DFT results

crystal  space group  case  theory  remark  result
hexagonal La2O3  P-3m1  F on O's site next to Si on La's site, charge +2, at a 6-fold site of O, Cs symmetry, local vibrational mode: the 2nd highest of 4  r2SCAN  its lab check passed, but had no case like this  ²⁸Si→³⁰Si isotope shift of the harmonic frequency for the defect's Si atom -13.6 cm^-1; change in harmonic vibrational frequency on ¹⁸O labelling of one ¹⁶O lying 1.65 Å from the Si of the defect -13.7 cm^-1
decomposition of HCOOH* to CHOH* + O* on the (321) surface of molybdenum precovered with ethylbenzene at 1.2 molecules per square nanometer  -  1.67 nm² cell, PhEt: ethylbenzene  RPBE//rev-vdW-DF2  not checked against measurements  reaction energy at infinite separation of the adsorbed species -1.27 eV
elementary step MoOCl4* → MoOCl3* + Cl* on the Si termination of tetragonal MoSi2(112) at 7.3 nm⁻² H precoverage  -  1.24 nm² cell  optB88-vdW//rev-vdW-DF2  the same calculation in rev-vdW-DF2 missed its lab check on clean surfaces' barriers; the saddle has no imaginary mode on a rigid slab; the surface itself rearranges; the layer rearranges into a higher form than its reference, and a lower one may exist  ΔE_a,app (covered − clean), with gas-phase reference states 0.74 eV
amorphous InGaZnO4 of low density (5.24 g/cm³)  -  O atom (bonded to 1 In, 1 Ga and 1 Zn; 3.66 Å from the defect) at interstitial H (charge -1; as a hydroxyl; nearest metals Zn at 2.6 Å, In at 2.7 Å, Ga at 3.4 Å, Ga at 3.5 Å and Zn at 3.6 Å)  HSE06 on r²SCAN geometries  such values missed their lab check; a learned potential made the glass; metals trap two of the electrons, and in HSE06 such forms are almost never as stable as charge +1; includes a lasting rearrangement of the glass  ¹⁷O quadrupole coupling C_Q (eQV_zz/h) 2.47 MHz
unfunctionalized RuAl(110)  -  ordered monolayer of the carboxylic acid C3H6O2 (R-COOH → RCOO* + ½ H2, R = ethyl)  BEEF-vdW on rev-vdW-DF2 geometries  this kind of calculation missed its lab check; r2SCAN+rVV10's magnetism here may be an artefact  packing density with the lowest energy per molecule among 3.19, 3.99 and 5.32 5.32 molecules/nm²
Si(111), with one H on each top Si atom, then modified (added H: 1.7 per nm²)  -  recoil ejection of H from the surface, kick along the outward normal to the H atom, which has 1 H-Si bond to the surface and is outermost, 1.15 nm² cell at 0 K, one trajectory after a recoil of 3.591 eV  r²SCAN molecular dynamics  -  H height change z(2.18 fs) − z(0) 0.53 Å; H height change z(5.09 fs) − z(0) 1.05 Å; H height change z(9.58 fs) − z(0) 1.57 Å; H height change z(14.97 fs) − z(0) 2.01 Å
α-SiO2 (cristobalite) (101) functionalized with 4.9 NH2 groups per nm²  -  etch step (*O)3Si(OH) + H2O(g) → (*O)2Si(OH)2 + *OH (H2O breaking the Si-O back bond, with a neighbouring group of the surface as the proton's relay), 1.63 nm² cell  HSE06-D3(BJ)//r²SCAN+rVV10  not checked against measurements; the surface is metastable, as it has a lower form  energy of adsorption before reaction (negative = favourable) -0.54 eV; ΔE_rxn from isolated reactants to product 0.06 eV; reaction energy at the most favourable site found (product relative to separated reactants) -0.02 eV
extra O atom at an interstitial site near the amorphous HfO2/amorphous InGaZnO4 interface  -  3.9 Å into the amorphous HfO2 from interface 1, bonded to 3 Hf + 1 O at charge +2, bonded to 3 Hf at charge -2  r2SCAN  one site in one model; one charge is only metastable; not converged with the cell's size; the same calculation in HSE06 missed its lab check  E_t − E_v (0/-1), a-InGaZnO4 1.73 eV
protolytic equilibrium [SnCl2(H2O)] ⇌ [SnCl2(OH)]⁻ + H⁺ in aqueous medium  -  -  ωB97M-V/SMD//B3LYP-D4 with no outer waters and a literature proton hydration energy  this method missed its lab check; the method's mean absolute error on like measurements is 4.1 log units  −log K_a at 25 °C 2.4; standard free energy of reaction (ΔG°_r, 25 °C) 13.9 kJ/mol
initially bare TiN(100), after adding 8.4 O per nm²  -  one impact of a neutral 25 eV Ar atom, incident along the normal, aimed at a point 0.1 Å from the highest Ti atom, on a line that passes 0.10 Å from Ti at the top and 1.90 Å from O 0.2 Å above the top, slab at 0 K, at the moment of the greatest force on the projectile  RPBE on r²SCAN geometries  not checked against measurements; one trajectory, not a mean  potential energy relative to the slab at rest and the projectile at infinity 15.99 eV
hexagonal NbSi2  P6_222  unsupported Ø 1.18 nm nanowire with [2-1-10] axial orientation, made, 36 atoms per repeat, as Nb12Si24  r2SCAN  -  fraction of bulk bonds broken in the ideal cut (bond cutoff 3.14 Å) 21 %; share of atoms with fewer nearest neighbours than in the bulk (ideal cut) 69 %
interstitial H in amorphous In-Sn-Zn oxide (In:Sn:Zn = 4:1:1)  -  150-atom sample no. 5, Fermi level at the conduction band minimum, against ½H2  r2SCAN  a learned potential made the glass; the activation energy is too high, to judge by measurements on In-Ga-Zn oxides  combined formation (lowest) and long-range migration energy, E_f + E_b, in the +1 charge state -0.45 eV
monoclinic HfO2  P2_1/c  Ti-for-Hf substitution next to a Lu-for-Hf substitution, charge +2, spin 3/2, about C1 symmetry, nucleus: Hf with 7 O at 2.03 to 2.29 Å, 2.29 Å from the atom with the most spin  PBEsol on HSE06 geometries  hardly checked against measurements for such a metal; the isotropic part lacks core polarization  isotropic hyperfine coupling constant of ¹⁷⁷Hf -8.13 MHz; ¹⁷⁷Hf dipolar HFC A_dip (A∥ = A_iso + 2A_dip) -0.01 MHz
HfZrO4  Pc  Ta-for-Hf substitution, polar orthorhombic phase, Hf and Zr in alternate (001) planes, charge 0, spin 1/2, about C1 symmetry, nucleus: O with 1 Ta at 2.09 Å, 2 Zr at 2.14 to 2.25 Å and 1 Hf at 2.28 Å, 2.09 Å from the atom with the most spin  r²SCAN on HSE06 geometries  -  ¹⁷O quadrupole coupling constant -1.68 MHz; atomic spin population (Voronoi partitioning) 0.022 electrons
clean (110)-oriented InP surface  -  surface P atom (bonded to 3 In, and to Hf of the adsorbate; 0.1 Å below the adsorbate-free surface's top heavy atom) beside intact adsorbed Hf(NMe2)4, coverage 0.68 per nm²  r²SCAN on r²SCAN+rVV10 geometries  -  P Bader charge (ground state) -1.08 e; Bader charge on P in the core-hole state, including the charge of the hole -1.02 e
GaN(0001) surface with 3/4 of the topmost Ga atoms terminated by OH and the remaining 1/4 by H2O  -  surface Ga atom (bonded to 3 N, and to 2 F of the adsorbate; 1.8 Å below the adsorbate-free surface's top heavy atom) beside reacted MoF6 (turned into F6MoO (with O from the slab, on Ga)), coverage 0.95 per nm²  r²SCAN ΔSCF on r²SCAN+rVV10 geometries  its lab check passed, but had no case like this; the slab has an unscreened polarization field; the surface is metastable, as it has a lower form; the slab's own field lowers the top's lines by roughly 0.2 eV against the substrate's; other products may be lower  gallium 2p3/2 core-electron binding energy shift (ΔCEBE) from the same level in the substrate 0.47 eV; Ga 2p3/2 initial-state shift vs. the substrate line 0.04 eV
bare C54-TiSi2(001)  -  C atom (bonded to 3 H and N; one of 6 alike) of intact adsorbed ZrCp(NMe2)3, coverage 0.64 per nm²  r²SCAN+rVV10  the thin slab distorts; the surface is metastable, as it has a lower form; at best metastable, as a reacted form is lower  shortest C–H bond length 1.09 Å; distance from C to its farthest bonded H neighbor 1.10 Å; interatomic distance between bonded C and N atoms 1.48 Å; height relative to the topmost heavy atom of the surface before adsorption 3.0 Å
CuAu-I ordered InGaAs2  P-4m2  Ti on Ga's site, net spin 0 μB at charge +1 and 1 μB at charge 0  DD-r²SCAN  such values missed their lab check  vertical emission energy for radiative capture of an electron by the defect in charge state +1 0.18 eV; vertical absorption energy for exciting an electron from the defect at charge 0 to the conduction band 0.47 eV; vertical luminescence energy for valence-band hole capture, initial defect charge 0 0.19 eV; vertical hole photoionization energy of the defect in charge state +1 0.47 eV
cleavage of the Ge–O bond by H3PO4 in water for the Ge(OH)3-OSiH3 cluster model of oxidized SiGe  -  4 further explicit waters, etchant at 1 mol/L, an alternative to the lowest path found, associative path  ωB97M-V/C-PCM//B3LYP-D4  this method missed its lab check  Gibbs free energy of activation ΔG‡ at 25 °C for the greatest climb from the reactants or any previously reached minimum 71.5 kJ/mol
amorphous In2O3  -  In atom (bonded to 5 O and 1 H; to 5 O without the defect; 1.98 Å from the defect) at interstitial H (charge -1; as H on metal; nearest metals In at 1.9 Å, In at 2.0 Å, In at 2.8 Å, In at 3.3 Å and In at 3.6 Å)  LAK on r²SCAN geometries  such values missed their lab check, which had only other elements; a learned potential made the glass; usually not the lowest form at this charge  QCC C_Q for In-115 -134 MHz
Si0.5Ge0.5(100)(2×1) surface with one chlorine atom bonded to each end of every dimer  -  surface Si atom (bonded to Cl, Si and 3 Ge; 2.9 Å below the adsorbate-free surface's top heavy atom) beside intact adsorbed pyridine, coverage 0.82 per nm²  HSE06 ΔSCF on r²SCAN+rVV10 geometries  one random arrangement of the alloy; a bond of the surface opens  Si 2p3/2 binding energy (referenced to the vacuum level of the adsorbate-free surface, calibrated to one measured line) 106.00 eV; silicon 2p3/2 core-electron binding energy shift (ΔCEBE) from the same level in the substrate 0.57 eV
Pca2_1 ZrO2 (001) slab in vacuum (6 cation layers)  -  polar axis c, 1×2 cell, with 2 × (OH⁻ added on the positive face and H⁺ added on the negative face), doped with 2 La for Zr and 1 O vacancy per 53 Å² cell, dopants in the outermost cation layer at the polarization's positive face  LDA on r²SCAN+rVV10 geometries  not checked against measurements  solution energy E_sol of La from hexagonal La2O3, with release of monoclinic ZrO2 -0.737 eV per La
InN:Se (P6₃mc) with [Se] = 8.9×10²⁰ cm⁻³ (2.78% of N sites)  -  periodic array of neutral dopants, at the undoped r2SCAN lattice, no spin-orbit coupling  r2SCAN  the same calculation in HSE06 missed its lab check  optical gap widening in a charged cell of the undoped host with as many extra electrons and a uniform positive background 1.728 eV; optical mass of the pristine host at the same free-electron density with compensating jellium 0.427 m₀; unscreened plasma frequency of the undoped host with the same number of electrons in a jellium background 1.70 eV
hydroxylated β-Ga2O3(010) with 5.8 terminal and 5.8 bridging OH/nm²  -  reaction O-H* + ZrCp(NMe2)3 → O-Zr(C5H5)(NMe2)2* + HNMe2 (first ligand exchange), 1.37 nm² cell  RPBE//r²SCAN+rVV10  r2SCAN+rVV10 missed its lab check on barriers; a barrierless path may exist; a lower path may exist; the path ends above the lowest product, and the step's own rise may be far lower  overall activation energy, largest rise from any state to a later one, with desorption included 1.46 eV